Computed values

## N dangling bond back-bonded to two Si with H added, near the interface of Si3N4 with the polar faces of Al0.25Ga0.75N, 5.3 Å into the amorphous Si3N4 from interface 1, the metal face, (0001), of Al0.25Ga0.75N against Si3N4
HSE06 results
remark: one site in one model; shallow levels aren't counted; a lower structure may be missing; a form with H as a separate proton is probably lower
q (E_VBM ≤ EF ≤ E_CBM, Al0.25Ga0.75N): 0.00 e